DFT results

Calculations on Ga3MnO6 in No. 73 with r2SCAN+U yield a calculated electronic band gap of 1.8 eV.
Calculations on Be2ZnSi3N6 in No. 6 with DD-RSH-CAM with spin-orbit coupling yield a calculated electronic band gap of 5.6 eV.
With PBEsol, we obtain for GaCo5Fe2 in No. 123 a calculated electronic band gap of 0.0 eV.
Calculations on BiAg3Cl7 in No. 8 with rev-vdW-DF2 yield a calculated electronic band gap of 0.1 eV.